{"formula": "WSeTe", "case": "sheet, two layers, turned 180°, Se over Te", "xc": "HSE03", "calculated Eg^dir [eV]": 1.024}